Relaxed structures from a DFT study of the ligand transfer F* + AlCl2(CH3) → Cl* + AlFCl(CH3), which hands Cl to a top Al atom (originally bonded to 4 F and 2 O) on amorphous AlOF

They can include metastable forms and reference structures, such as a clean host or a free molecule. Learned potentials proposed many of the starting structures, and made any amorphous part.

A slab (Al37CCl2F36H3O36), relaxed in r2SCAN+rVV10 with the first 50 atoms held:
115
Lattice="11.8 0 0 0 11.8 0 0 0 27.5" pbc="T T F"
F 10.697 7.894 6
F 9.956 0.698 6.312
F 0.081 10.541 6.388
F 7.578 2.884 6.626
F 10.168 3.12 6.922
Al 11.182 9.065 7.038
F 0.736 4.896 7.112
F 4.406 11.67 7.09
F 0.494 1.266 7.216
F 5.581 4.692 7.21
Al 8.903 1.732 7.39
Al 10.992 11.716 7.613
F 3.149 5.864 7.743
O 7.801 0.434 7.751
O 10.007 10.14 7.834
Al 11.315 3.894 7.93
F 7.989 8.231 7.868
F 2.638 10.022 7.952
Al 6.657 3.512 8.078
O 0.449 8.503 8.326
O 5.63 2.116 8.474
Al 1.987 4.706 8.517
Al 3.735 11.307 8.586
O 10.121 1.186 8.706
Al 4.669 5.369 8.722
Al 6.506 0.613 8.793
F 8.25 3.054 8.789
O 0.904 3.211 8.783
F 10.396 4.955 8.819
Al 1.187 1.349 8.881
O 0.516 11.398 8.9
O 2.969 1.115 9.017
O 3.532 3.892 8.958
O 5.281 7.063 9.12
Al 8.951 9.459 9.069
Al 6.886 7.761 9.151
Al 1.305 9.852 9.228
F 1.041 6.029 9.378
O 5.343 11.234 9.398
Al 4.187 2.355 9.492
O 6.14 4.533 9.494
Al 11.675 7.544 9.806
O 9.956 8.141 9.762
O 7.263 9.385 9.835
O 7.86 6.577 10.014
F 2.766 10.49 10.148
Al 9.255 0.782 10.188
F 3.42 5.972 10.242
F 9.342 10.8 10.253
O 7.462 0.971 10.381
F 0.754 1.459 10.579
O 0.726 8.902 10.715
Al 5.921 10.284 10.809
Al 6.994 5.262 10.9
Al 4.434 7.225 10.888
O 4.877 8.908 10.992
O 4.982 2.057 11.054
Al 9.28 7.043 11.055
O 10.995 6.366 11.158
Al 6.717 2.146 11.507
F 2.423 3.483 11.497
O 10.01 1.184 11.671
O 7.485 3.706 11.726
O 5.574 6.07 11.684
F 0.002 3.474 11.758
F 2.733 1.141 11.983
O 4.718 11.148 11.996
Al 1.19 2.125 12.117
O 3.217 7.777 12.218
Al 11.618 5.151 12.251
O 8.238 5.954 12.299
Al 3.739 9.595 12.274
O 9.2 8.197 12.43
Al 0.613 9.384 12.399
F 6.917 9.884 12.396
Al 4.489 1.061 12.543
O 2.116 10.22 12.846
O 6.323 1.286 13.043
O 1.404 5.414 12.955
O 10.975 10.269 12.979
Al 10.582 0.333 13.053
O 0.558 0.766 13.096
Al 2.825 4.158 13.112
F 10.24 4.663 13.204
F 0.69 7.877 13.241
F 4.102 2.908 13.322
Al 8.309 4.428 13.288
Al 9.288 9.725 13.324
Al 5.425 5.996 13.426
Al 2.36 6.866 13.475
O 8.873 11.459 13.561
F 1.656 2.957 13.713
O 3.76 5.542 13.681
Al 8.179 7.257 13.655
F 6.516 4.738 13.944
O 6.355 7.426 13.88
F 4.676 9.352 13.863
Al 1.884 11.649 13.882
F 8.455 2.919 14.045
Al 6.438 9.225 14.029
F 3.537 0.491 14.084
Al 7.426 0.477 14.108
O 8.177 8.929 14.49
F 8.642 5.913 14.673
F 6.451 10.899 14.707
F 2.488 7.485 15.011
Cl 10.701 1.378 15.284
F 1.421 11.204 15.396
F 7.662 1.11 15.704
Al 9.057 1.565 16.781
Cl 8.773 3.585 17.285
H 9.273 10.99 17.662
C 9.179 0.182 18.115
H 8.305 0.167 18.77
H 10.056 0.326 18.75

A slab (Al37CCl2F36H3O36), relaxed in r2SCAN+rVV10 with the first 50 atoms held:
115
Lattice="11.8 0 0 0 11.8 0 0 0 27.5" pbc="T T F"
F 10.697 7.894 6
F 9.956 0.698 6.312
F 0.081 10.541 6.388
F 7.578 2.884 6.626
F 10.168 3.12 6.922
Al 11.182 9.065 7.038
F 0.736 4.896 7.112
F 4.406 11.67 7.09
F 0.494 1.266 7.216
F 5.581 4.692 7.21
Al 8.903 1.732 7.39
Al 10.992 11.716 7.613
F 3.149 5.864 7.743
O 7.801 0.434 7.751
O 10.007 10.14 7.834
Al 11.315 3.894 7.93
F 7.989 8.231 7.868
F 2.638 10.022 7.952
Al 6.657 3.512 8.078
O 0.449 8.503 8.326
O 5.63 2.116 8.474
Al 1.987 4.706 8.517
Al 3.735 11.307 8.586
O 10.121 1.186 8.706
Al 4.669 5.369 8.722
Al 6.506 0.613 8.793
F 8.25 3.054 8.789
O 0.904 3.211 8.783
F 10.396 4.955 8.819
Al 1.187 1.349 8.881
O 0.516 11.398 8.9
O 2.969 1.115 9.017
O 3.532 3.892 8.958
O 5.281 7.063 9.12
Al 8.951 9.459 9.069
Al 6.886 7.761 9.151
Al 1.305 9.852 9.228
F 1.041 6.029 9.378
O 5.343 11.234 9.398
Al 4.187 2.355 9.492
O 6.14 4.533 9.494
Al 11.675 7.544 9.806
O 9.956 8.141 9.762
O 7.263 9.385 9.835
O 7.86 6.577 10.014
F 2.766 10.49 10.148
Al 9.255 0.782 10.188
F 3.42 5.972 10.242
F 9.342 10.8 10.253
O 7.462 0.971 10.381
F 0.788 1.45 10.586
O 0.718 8.909 10.717
Al 5.922 10.28 10.81
Al 6.998 5.258 10.901
Al 4.439 7.221 10.884
O 4.868 8.908 10.973
O 4.967 2.045 11.071
Al 9.274 7.053 11.057
O 10.996 6.39 11.153
Al 6.726 2.133 11.525
F 2.405 3.423 11.507
O 10.025 1.193 11.662
F 11.756 3.531 11.69
O 7.484 3.702 11.726
O 5.577 6.066 11.684
O 4.705 11.142 11.993
F 2.678 1.07 12.143
Al 1.086 2.189 12.112
O 3.211 7.774 12.204
Al 11.622 5.196 12.251
O 8.247 5.95 12.3
Al 3.738 9.579 12.261
O 9.187 8.205 12.427
Al 0.583 9.385 12.4
F 6.899 9.846 12.385
Al 4.558 1.046 12.586
O 2.102 10.224 12.829
O 1.42 5.42 12.928
O 10.952 10.271 12.99
Al 10.529 0.328 13.068
O 0.496 0.812 13.088
O 6.343 1.274 13.05
Al 2.816 4.145 13.122
F 10.282 4.727 13.237
F 0.686 7.88 13.243
F 4.064 2.881 13.348
Al 8.319 4.426 13.289
Al 9.244 9.745 13.318
Al 5.432 5.981 13.428
Al 2.375 6.861 13.466
O 8.823 11.472 13.538
Al 1.98 11.788 13.626
F 1.581 2.991 13.694
O 3.762 5.531 13.676
Al 8.175 7.258 13.659
F 4.652 9.321 13.844
F 6.523 4.721 13.939
O 6.349 7.414 13.886
F 8.574 2.94 14.029
Al 6.423 9.221 14.034
F 3.626 0.438 14.13
Al 7.411 0.516 14.241
O 8.166 8.921 14.492
F 8.63 5.914 14.682
F 6.41 10.863 14.692
F 2.488 7.496 14.999
F 1.441 11.368 15.254
Cl 10.576 1.07 15.43
F 7.489 1.164 15.747
Al 0.595 0.483 16.571
Cl 1.855 2.169 16.781
H 11.357 10.263 17.702
C 0.178 11.102 18.026
H 1.078 10.689 18.488
H 11.425 11.63 18.806

A slab (Al37CCl2F36H3O36), relaxed in r2SCAN+rVV10 with the first 50 atoms held:
115
Lattice="11.8 0 0 0 11.8 0 0 0 27.5" pbc="T T F"
F 10.697 7.894 6
F 9.956 0.698 6.312
F 0.081 10.541 6.388
F 7.578 2.884 6.626
F 10.168 3.12 6.922
Al 11.182 9.065 7.038
F 0.736 4.896 7.112
F 4.406 11.67 7.09
F 0.494 1.266 7.216
F 5.581 4.692 7.21
Al 8.903 1.732 7.39
Al 10.992 11.716 7.613
F 3.149 5.864 7.743
O 7.801 0.434 7.751
O 10.007 10.14 7.834
Al 11.315 3.894 7.93
F 7.989 8.231 7.868
F 2.638 10.022 7.952
Al 6.657 3.512 8.078
O 0.449 8.503 8.326
O 5.63 2.116 8.474
Al 1.987 4.706 8.517
Al 3.735 11.307 8.586
O 10.121 1.186 8.706
Al 4.669 5.369 8.722
Al 6.506 0.613 8.793
F 8.25 3.054 8.789
O 0.904 3.211 8.783
F 10.396 4.955 8.819
Al 1.187 1.349 8.881
O 0.516 11.398 8.9
O 2.969 1.115 9.017
O 3.532 3.892 8.958
O 5.281 7.063 9.12
Al 8.951 9.459 9.069
Al 6.886 7.761 9.151
Al 1.305 9.852 9.228
F 1.041 6.029 9.378
O 5.343 11.234 9.398
Al 4.187 2.355 9.492
O 6.14 4.533 9.494
Al 11.675 7.544 9.806
O 9.956 8.141 9.762
O 7.263 9.385 9.835
O 7.86 6.577 10.014
F 2.766 10.49 10.148
Al 9.255 0.782 10.188
F 3.42 5.972 10.242
F 9.342 10.8 10.253
O 7.462 0.971 10.381
F 0.813 1.472 10.619
O 0.753 8.894 10.701
Al 5.931 10.298 10.814
Al 6.974 5.273 10.868
Al 4.44 7.234 10.902
O 4.887 8.922 10.989
O 4.942 2.031 11.067
Al 9.297 7.058 11.073
O 10.989 6.38 11.193
Al 6.676 2.108 11.492
F 2.487 3.421 11.519
O 10.042 1.262 11.604
O 7.452 3.688 11.634
O 5.609 6.088 11.691
F 0.071 3.596 11.795
O 4.728 11.166 11.996
F 2.66 1.095 12.196
Al 1.15 2.216 12.16
O 3.282 7.797 12.27
Al 3.764 9.626 12.287
O 8.289 5.938 12.442
O 9.153 8.257 12.403
Al 0.666 9.426 12.362
F 6.962 9.941 12.369
Al 11.578 5.267 12.453
Al 4.536 1.055 12.628
O 2.135 10.306 12.805
O 10.979 10.284 12.836
Al 10.608 0.297 12.879
O 1.507 5.426 12.901
O 6.353 1.3 13.043
Al 2.879 4.172 13.116
Al 8.298 4.218 13.121
F 10.08 4.312 13.062
O 0.452 0.893 13.2
F 0.857 7.98 13.248
Al 9.28 9.811 13.301
F 4.143 2.902 13.351
Al 5.503 6.017 13.441
Al 2.424 6.849 13.492
O 9.009 11.591 13.634
O 3.849 5.542 13.698
Al 8.187 7.346 13.661
F 1.694 3.001 13.752
Al 1.926 11.774 13.814
F 8.392 2.665 13.901
F 6.619 4.726 13.939
F 11.095 6.293 13.907
O 6.383 7.487 13.889
F 4.697 9.403 13.883
Al 6.465 9.346 14.036
F 3.628 0.469 14.166
Al 7.558 0.738 14.241
O 8.198 9.021 14.476
F 6.529 11 14.641
F 2.37 7.277 15.105
F 1.398 11.276 15.301
Cl 8.752 6.053 15.491
Al 11.064 6.448 15.665
F 7.613 1.187 15.827
H 10.462 8.903 15.936
H 0.42 8.669 16.052
C 11.25 8.244 16.314
Cl 0.087 4.658 16.374
H 11.166 8.276 17.404

A slab (Al36ClF35O36), relaxed in r2SCAN+rVV10 with the first 50 atoms held:
108
Lattice="11.8 0 0 0 11.8 0 0 0 27.5" pbc="T T F"
F 10.697 7.894 6
F 9.956 0.698 6.312
F 0.081 10.541 6.388
F 7.578 2.884 6.626
F 10.168 3.12 6.922
Al 11.182 9.065 7.038
F 0.736 4.896 7.112
F 4.406 11.67 7.09
F 0.494 1.266 7.216
F 5.581 4.692 7.21
Al 8.903 1.732 7.39
Al 10.992 11.716 7.613
F 3.149 5.864 7.743
O 7.801 0.434 7.751
O 10.007 10.14 7.834
Al 11.315 3.894 7.93
F 7.989 8.231 7.868
F 2.638 10.022 7.952
Al 6.657 3.512 8.078
O 0.449 8.503 8.326
O 5.63 2.116 8.474
Al 1.987 4.706 8.517
Al 3.735 11.307 8.586
O 10.121 1.186 8.706
Al 4.669 5.369 8.722
Al 6.506 0.613 8.793
F 8.25 3.054 8.789
O 0.904 3.211 8.783
F 10.396 4.955 8.819
Al 1.187 1.349 8.881
O 0.516 11.398 8.9
O 2.969 1.115 9.017
O 3.532 3.892 8.958
O 5.281 7.063 9.12
Al 8.951 9.459 9.069
Al 6.886 7.761 9.151
Al 1.305 9.852 9.228
F 1.041 6.029 9.378
O 5.343 11.234 9.398
Al 4.187 2.355 9.492
O 6.14 4.533 9.494
Al 11.675 7.544 9.806
O 9.956 8.141 9.762
O 7.263 9.385 9.835
O 7.86 6.577 10.014
F 2.766 10.49 10.148
Al 9.255 0.782 10.188
F 3.42 5.972 10.242
F 9.342 10.8 10.253
O 7.462 0.971 10.381
F 0.814 1.429 10.61
O 0.749 8.886 10.707
Al 5.928 10.296 10.818
Al 6.987 5.268 10.893
Al 4.434 7.233 10.894
O 4.888 8.916 11.005
O 4.962 2.046 11.072
Al 9.277 7.06 11.073
O 10.998 6.384 11.164
Al 6.706 2.131 11.513
F 2.472 3.448 11.518
O 10.06 1.239 11.604
F 0.061 3.499 11.682
O 7.49 3.702 11.684
O 5.588 6.085 11.687
O 4.715 11.161 11.999
F 2.688 1.103 12.13
Al 1.18 2.147 12.149
Al 11.647 5.158 12.223
O 3.213 7.796 12.22
Al 3.746 9.614 12.285
O 8.269 5.955 12.366
O 9.179 8.241 12.419
Al 0.641 9.365 12.385
F 6.956 9.939 12.373
Al 4.531 1.054 12.61
O 2.107 10.254 12.842
Al 10.607 0.27 12.883
O 1.431 5.418 12.937
O 10.979 10.263 12.864
O 6.363 1.296 13.054
Al 2.862 4.158 13.121
F 10.253 4.561 13.096
O 0.47 0.848 13.202
Al 8.34 4.333 13.215
F 0.701 7.879 13.255
Al 9.279 9.784 13.317
F 4.114 2.891 13.366
Al 5.473 6.017 13.436
Al 2.384 6.864 13.479
O 9 11.565 13.628
F 1.654 2.993 13.729
O 3.798 5.549 13.671
Al 8.202 7.317 13.684
F 8.542 2.781 13.909
F 6.558 4.726 13.919
O 6.377 7.472 13.876
F 4.686 9.378 13.864
Al 1.891 11.698 13.875
Al 6.456 9.306 14.029
F 3.571 0.459 14.151
Al 7.527 0.65 14.241
O 8.187 9.007 14.481
F 6.501 10.966 14.653
F 2.503 7.468 15.019
Cl 8.923 5.91 15.204
F 1.349 11.245 15.363
F 7.633 1.201 15.785

A slab (Al37CCl2F36H3O36), relaxed in r2SCAN+rVV10 with the first 50 atoms held:
115
Lattice="11.8 0 0 0 11.8 0 0 0 27.5" pbc="T T F"
F 10.697 7.894 6
F 9.956 0.698 6.312
F 0.081 10.541 6.388
F 7.578 2.884 6.626
F 10.168 3.12 6.922
Al 11.182 9.065 7.038
F 0.736 4.896 7.112
F 4.406 11.67 7.09
F 0.494 1.266 7.216
F 5.581 4.692 7.21
Al 8.903 1.732 7.39
Al 10.992 11.716 7.613
F 3.149 5.864 7.743
O 7.801 0.434 7.751
O 10.007 10.14 7.834
Al 11.315 3.894 7.93
F 7.989 8.231 7.868
F 2.638 10.022 7.952
Al 6.657 3.512 8.078
O 0.449 8.503 8.326
O 5.63 2.116 8.474
Al 1.987 4.706 8.517
Al 3.735 11.307 8.586
O 10.121 1.186 8.706
Al 4.669 5.369 8.722
Al 6.506 0.613 8.793
F 8.25 3.054 8.789
O 0.904 3.211 8.783
F 10.396 4.955 8.819
Al 1.187 1.349 8.881
O 0.516 11.398 8.9
O 2.969 1.115 9.017
O 3.532 3.892 8.958
O 5.281 7.063 9.12
Al 8.951 9.459 9.069
Al 6.886 7.761 9.151
Al 1.305 9.852 9.228
F 1.041 6.029 9.378
O 5.343 11.234 9.398
Al 4.187 2.355 9.492
O 6.14 4.533 9.494
Al 11.675 7.544 9.806
O 9.956 8.141 9.762
O 7.263 9.385 9.835
O 7.86 6.577 10.014
F 2.766 10.49 10.148
Al 9.255 0.782 10.188
F 3.42 5.972 10.242
F 9.342 10.8 10.253
O 7.462 0.971 10.381
F 0.747 1.469 10.569
O 0.758 8.879 10.705
Al 5.912 10.277 10.806
Al 6.983 5.268 10.902
Al 4.419 7.232 10.878
O 4.834 8.918 10.96
O 4.996 2.061 11.063
Al 9.274 7.079 11.086
O 10.979 6.368 11.156
Al 6.73 2.123 11.531
F 2.405 3.5 11.495
O 10 1.229 11.663
O 5.545 6.058 11.669
F 11.782 3.479 11.765
O 7.493 3.699 11.785
F 2.744 1.164 11.974
O 4.7 11.151 11.985
Al 1.189 2.136 12.101
Al 11.594 5.153 12.245
O 3.208 7.774 12.228
O 8.175 5.993 12.301
Al 3.719 9.606 12.258
Al 0.631 9.378 12.376
F 6.841 9.834 12.362
Al 4.502 1.053 12.549
O 9.264 8.167 12.539
O 2.111 10.229 12.861
O 11.011 10.27 12.887
Al 10.595 0.278 12.97
O 1.369 5.414 12.965
O 0.559 0.782 13.052
O 6.35 1.255 13.068
Al 2.802 4.16 13.115
F 10.18 4.67 13.181
F 0.687 7.881 13.241
F 4.095 2.926 13.324
Al 8.259 4.501 13.301
Al 5.365 6.012 13.404
O 8.865 11.376 13.441
Al 2.329 6.87 13.48
Al 9.402 9.666 13.53
F 1.644 2.958 13.716
O 3.718 5.545 13.691
Al 8.097 7.29 13.661
F 6.46 4.762 13.939
O 6.268 7.437 13.86
F 4.604 9.373 13.87
Al 1.871 11.683 13.859
Al 6.363 9.253 13.995
Al 7.51 0.443 14.137
F 3.533 0.501 14.078
O 8.048 8.922 14.49
Cl 8.471 2.756 14.648
F 8.573 5.924 14.675
F 6.381 10.94 14.659
F 10.611 0.796 14.791
F 2.444 7.463 15.031
F 1.392 11.375 15.411
F 8.22 0.294 15.846
Cl 10.441 9.76 15.866
Al 9.962 0.057 16.224
C 10.432 0.827 17.911
H 10.172 1.888 17.954
H 11.507 0.74 18.078
H 9.929 0.333 18.744

A slab (Al37CCl2F36H3O36), relaxed in r2SCAN+rVV10 with the first 50 atoms held:
115
Lattice="11.8 0 0 0 11.8 0 0 0 27.5" pbc="T T F"
F 10.697 7.894 6
F 9.956 0.698 6.312
F 0.081 10.541 6.388
F 7.578 2.884 6.626
F 10.168 3.12 6.922
Al 11.182 9.065 7.038
F 0.736 4.896 7.112
F 4.406 11.67 7.09
F 0.494 1.266 7.216
F 5.581 4.692 7.21
Al 8.903 1.732 7.39
Al 10.992 11.716 7.613
F 3.149 5.864 7.743
O 7.801 0.434 7.751
O 10.007 10.14 7.834
Al 11.315 3.894 7.93
F 7.989 8.231 7.868
F 2.638 10.022 7.952
Al 6.657 3.512 8.078
O 0.449 8.503 8.326
O 5.63 2.116 8.474
Al 1.987 4.706 8.517
Al 3.735 11.307 8.586
O 10.121 1.186 8.706
Al 4.669 5.369 8.722
Al 6.506 0.613 8.793
F 8.25 3.054 8.789
O 0.904 3.211 8.783
F 10.396 4.955 8.819
Al 1.187 1.349 8.881
O 0.516 11.398 8.9
O 2.969 1.115 9.017
O 3.532 3.892 8.958
O 5.281 7.063 9.12
Al 8.951 9.459 9.069
Al 6.886 7.761 9.151
Al 1.305 9.852 9.228
F 1.041 6.029 9.378
O 5.343 11.234 9.398
Al 4.187 2.355 9.492
O 6.14 4.533 9.494
Al 11.675 7.544 9.806
O 9.956 8.141 9.762
O 7.263 9.385 9.835
O 7.86 6.577 10.014
F 2.766 10.49 10.148
Al 9.255 0.782 10.188
F 3.42 5.972 10.242
F 9.342 10.8 10.253
O 7.462 0.971 10.381
F 0.791 1.422 10.605
O 0.725 8.897 10.705
Al 5.996 10.332 10.843
Al 6.977 5.287 10.891
Al 4.467 7.224 10.947
O 4.926 2.047 11.074
Al 9.252 7.087 11.065
O 5.002 8.905 11.09
O 10.952 6.389 11.195
Al 6.673 2.122 11.466
F 2.398 3.413 11.508
O 10.038 1.249 11.614
O 7.515 3.672 11.57
F 0 3.51 11.687
O 5.638 6.101 11.808
O 4.727 11.165 12.029
F 7.326 10.483 12.109
F 2.635 1.082 12.191
Al 1.101 2.132 12.151
O 3.193 7.822 12.163
Al 11.57 5.163 12.269
O 8.94 8.305 12.307
Al 3.745 9.619 12.253
O 8.251 5.918 12.416
Al 0.533 9.412 12.376
Al 4.528 1.067 12.639
O 10.793 10.265 12.739
O 2.069 10.252 12.821
Al 10.556 0.262 12.907
O 1.362 5.424 12.946
Al 8.886 9.961 13.024
O 6.341 1.401 13.055
Al 2.769 4.142 13.097
Al 8.343 4.221 13.057
F 10.173 4.453 13.121
O 0.424 0.824 13.206
F 0.689 7.913 13.228
F 4.042 2.883 13.369
Al 2.353 6.883 13.413
O 3.744 5.512 13.546
Al 5.477 5.763 13.569
F 1.569 2.989 13.726
Al 8.165 7.379 13.663
O 8.968 11.692 13.713
F 8.544 2.659 13.816
F 4.79 9.303 13.824
Al 1.898 11.715 13.835
F 6.658 4.453 13.884
F 3.6 0.438 14.163
Al 7.603 0.957 14.248
O 7.868 9.126 14.292
O 6.496 6.976 14.4
Al 6.259 9.601 14.688
F 6.398 11.288 14.792
F 2.573 7.513 14.933
Cl 9.646 6.593 15.026
F 1.399 11.286 15.348
F 7.61 1.441 15.828
Al 6.33 7.017 16.236
F 5.805 8.789 16.155
Cl 4.788 5.565 16.408
H 8.41 7.82 17.487
C 7.66 7.039 17.618
H 8.184 6.086 17.704
H 7.15 7.219 18.57

A slab (Al36ClF35O36), relaxed in r2SCAN+rVV10 with the first 50 atoms held:
108
Lattice="11.8 0 0 0 11.8 0 0 0 27.5" pbc="T T F"
F 10.697 7.894 6
F 9.956 0.698 6.312
F 0.081 10.541 6.388
F 7.578 2.884 6.626
F 10.168 3.12 6.922
Al 11.182 9.065 7.038
F 0.736 4.896 7.112
F 4.406 11.67 7.09
F 0.494 1.266 7.216
F 5.581 4.692 7.21
Al 8.903 1.732 7.39
Al 10.992 11.716 7.613
F 3.149 5.864 7.743
O 7.801 0.434 7.751
O 10.007 10.14 7.834
Al 11.315 3.894 7.93
F 7.989 8.231 7.868
F 2.638 10.022 7.952
Al 6.657 3.512 8.078
O 0.449 8.503 8.326
O 5.63 2.116 8.474
Al 1.987 4.706 8.517
Al 3.735 11.307 8.586
O 10.121 1.186 8.706
Al 4.669 5.369 8.722
Al 6.506 0.613 8.793
F 8.25 3.054 8.789
O 0.904 3.211 8.783
F 10.396 4.955 8.819
Al 1.187 1.349 8.881
O 0.516 11.398 8.9
O 2.969 1.115 9.017
O 3.532 3.892 8.958
O 5.281 7.063 9.12
Al 8.951 9.459 9.069
Al 6.886 7.761 9.151
Al 1.305 9.852 9.228
F 1.041 6.029 9.378
O 5.343 11.234 9.398
Al 4.187 2.355 9.492
O 6.14 4.533 9.494
Al 11.675 7.544 9.806
O 9.956 8.141 9.762
O 7.263 9.385 9.835
O 7.86 6.577 10.014
F 2.766 10.49 10.148
Al 9.255 0.782 10.188
F 3.42 5.972 10.242
F 9.342 10.8 10.253
O 7.462 0.971 10.381
F 0.788 1.453 10.611
O 0.743 8.891 10.708
Al 5.925 10.287 10.816
Al 6.999 5.254 10.903
Al 4.437 7.226 10.89
O 4.878 8.911 10.992
O 4.97 2.039 11.081
O 11.007 6.388 11.136
Al 9.281 7.057 11.056
Al 6.72 2.116 11.549
F 2.418 3.433 11.52
O 10.036 1.205 11.626
O 5.577 6.06 11.684
F 11.777 3.501 11.777
O 7.5 3.692 11.771
O 4.714 11.15 12.001
F 2.659 1.096 12.147
Al 1.133 2.145 12.168
Al 11.666 5.203 12.23
O 3.212 7.783 12.212
O 8.238 5.968 12.291
Al 3.735 9.604 12.274
O 9.206 8.205 12.438
Al 0.631 9.362 12.389
F 6.944 9.875 12.376
Al 4.523 1.042 12.613
O 2.101 10.248 12.837
Al 10.569 0.254 12.925
O 1.454 5.422 12.92
O 10.97 10.246 12.894
O 6.364 1.264 13.085
Al 2.845 4.146 13.118
O 0.443 0.835 13.215
F 10.31 4.852 13.228
F 0.697 7.867 13.249
Al 8.343 4.482 13.294
F 4.103 2.885 13.353
Al 5.447 5.988 13.429
Al 9.282 9.735 13.352
Al 2.393 6.861 13.478
F 1.643 2.989 13.744
O 3.786 5.53 13.687
Al 8.18 7.278 13.656
O 8.964 11.495 13.67
F 4.661 9.323 13.844
O 6.361 7.426 13.871
Al 1.885 11.698 13.864
F 6.549 4.728 13.951
Al 6.431 9.234 14.019
F 3.573 0.449 14.15
Al 7.466 0.544 14.306
Cl 8.941 2.716 14.404
O 8.175 8.927 14.495
F 6.437 10.868 14.643
F 8.629 5.93 14.678
F 2.502 7.469 15.017
F 1.358 11.241 15.357
F 7.416 0.948 15.908
